r2SCAN+U run on F6NaNpRb (P-31c) finished: n(Rb 4p) per atom summed over filled states = 6.0, normalized first moment of the occupied Rb 4p projected density of states about the VBM = -8.81 eV, n(Np 6d) per atom summed over filled states = 1.2, normalized first moment of the occupied Np 6d projected density of states about the VBM = -4.30 eV, n(Np 5f) per atom summed over filled states = 3.6, normalized first moment of the occupied Np 5f projected density of states about the VBM = -0.80 eV
DFT (r2SCAN) run on Al2MgPt2Y (P-3m1) finished: n(Y 4d) per atom summed over filled states = 2.0, mean energy of the filled yttrium 4d states measured from the Fermi level = -2.61 eV, n(Pt 5d) per atom summed over filled states = 9.1, mean energy of the filled platinum 5d states measured from the Fermi level = -3.86 eV, n(Al 3p) per atom summed over filled states = 2.5, mean energy of the filled aluminum 3p states measured from the Fermi level = -3.36 eV
DFT (r2SCAN) run on IrRu4V5 (P4/mmm) finished: n(V 3d) per atom summed over filled states = 3.8, mean energy of the filled vanadium 3d states measured from the Fermi level = -2.65 eV, n(Ru 4d) per atom summed over filled states = 7.3, mean energy of the filled ruthenium 4d states measured from the Fermi level = -3.46 eV, n(Ir 5d) per atom summed over filled states = 8.0, mean energy of the filled iridium 5d states measured from the Fermi level = -3.63 eV
DFT (r2SCAN) run on Ga3MgNi4Y2 (P-4m2) finished: n(Ga 4p) per atom summed over filled states = 2.7, mean energy of the filled gallium 4p states measured from the Fermi level = -2.83 eV
DFT (r2SCAN) run on Ge2PdZr2 (P4/mbm) finished: n(Zr 4d) per atom summed over filled states = 3.1, mean energy of the filled zirconium 4d states measured from the Fermi level = -2.47 eV, n(Pd 4d) per atom summed over filled states = 9.2, mean energy of the filled palladium 4d states measured from the Fermi level = -3.66 eV, n(Ge 4s) per atom summed over filled states = 1.3, mean energy of the filled germanium 4s states measured from the Fermi level = -9.63 eV
r2SCAN+U run on Ca2O6VZr (C2/m) finished: n(Zr 4d) per atom summed over filled states = 1.9, normalized first moment of the occupied Zr 4d projected density of states about the VBM = -4.35 eV, n(V 3d) per atom summed over filled states = 2.9, normalized first moment of the occupied V 3d projected density of states about the VBM = -3.60 eV, n(O 2p) per atom summed over filled states = 5.1, normalized first moment of the occupied O 2p projected density of states about the VBM = -3.34 eV
DFT (r2SCAN) run on Ga9Rh4Sc11 (Cmmm) finished: n(Sc 3d) per atom summed over filled states = 1.8, mean energy of the filled scandium 3d states measured from the Fermi level = -2.01 eV, n(Rh 4d) per atom summed over filled states = 8.4, mean energy of the filled rhodium 4d states measured from the Fermi level = -2.86 eV, n(Ga 4s) per atom summed over filled states = 1.2, mean energy of the filled gallium 4s states measured from the Fermi level = -6.52 eV
DFT (r2SCAN) run on HgIn (R-3m) finished: n(Hg 5d) per atom summed over filled states = 9.9, mean energy of the filled mercury 5d states measured from the Fermi level = -7.57 eV, n(In 5s) per atom summed over filled states = 1.6, mean energy of the filled indium 5s states measured from the Fermi level = -4.82 eV, n(In 5p) per atom summed over filled states = 2.1, mean energy of the filled indium 5p states measured from the Fermi level = -3.37 eV
r2SCAN+rVV10 run on Sr7Br2Cl12 (P-6) finished: n(Br 4p) per atom summed over filled states = 5.8, normalized first moment of the occupied Br 4p projected density of states about the VBM = -0.42 eV, n(Cl 3p) per atom summed over filled states = 5.8, normalized first moment of the occupied Cl 3p projected density of states about the VBM = -1.47 eV
DFT (r2SCAN) run on RhTa6Ti (Amm2) finished: n(Ti 3d) per atom summed over filled states = 2.8, mean energy of the filled titanium 3d states measured from the Fermi level = -1.38 eV, n(Ta 5d) per atom summed over filled states = 4.0, mean energy of the filled tantalum 5d states measured from the Fermi level = -1.92 eV, n(Rh 4d) per atom summed over filled states = 8.2, mean energy of the filled rhodium 4d states measured from the Fermi level = -3.21 eV
r2SCAN+rVV10 run on Ba2SbTe5 (I4mm) finished: n(Ba 5p) per atom summed over filled states = 6.0, mean energy of the filled barium 5p states measured from the Fermi level = -13.81 eV, n(Sb 5s) per atom summed over filled states = 1.8, mean energy of the filled antimony 5s states measured from the Fermi level = -9.51 eV, n(Sb 5p) per atom summed over filled states = 3.0, n(Te 5s) per atom summed over filled states = 1.9
r2SCAN+rVV10 run on C8H20AlN3 (P-1) finished: n(C 2p) per atom summed over filled states = 3.2, normalized first moment of the occupied C 2p projected density of states about the VBM = -4.92 eV